{"compound": "GeSb2SeTe3", "space_group": "R3m", "system": "atomically thin sheet, 1L", "method": "rev-vdW-DF2", "mean distance to the closest neighbouring atom [angstrom]": 2.924, "height difference Δz between the highest and lowest atoms [angstrom]": 11.04, "unit-cell parameter a [angstrom]": 4.178}
{"compound": "Sn4PbSeTe4 (1 0 0) surface", "space_group": "I4mm", "system": "thickness t = 4.5 Å", "method": "DFT (PBE)", "VBM depth below vacuum [eV]": 4.7}
{"compound": "PbSeO3", "space_group": "P21/m", "system": "(001) surface, 19.2 Å film", "lab value": "bulk PbSeO3 (P21/m): band gap = 3.17 eV", "method": "DFT (PBE)", "remark": "doubtful: the cells may differ in a second way, such as a distortion that only some of them made, so their differences needn't come from the stated change", "theoretical bandgap [eV]": 3.2}
{"compound": "Fe", "space_group": "I4/mmm", "system": "neutral H interstitial, 32-atom cell, from the pure elements", "method": "DFT (PBE)", "E_f [eV]": 0.2}
{"compound": "SiO2", "system": "(100) film, about 10 Å thick", "method": "DFT (PBEsol)", "electron affinity [eV]": 4.0}
{"compound": "ordered K0.8Na0.2Cl", "space_group": "I4/m", "method": "HSE06@PBE", "theoretical direct gap Eg,dir [eV]": 6.491}
{"compound": "Al7Cu", "space_group": "R-3m", "system": "neutral Al_Cu, 32-site supercell", "method": "DFT (PBE)", "mean outward relaxation of the nearest neighbours around the defect [angstrom]": 0.045, "maximum displacement of a host atom from its unrelaxed position [angstrom]": 0.098}
{"compound": "karrooite (magnesium dititanate)", "space_group": "Cmcm", "system": "(0 0 1)-oriented surface, thickness t = 5.0 Å", "method": "DFT (PBEsol)", "surface energy σ [J/m²]": 1.4}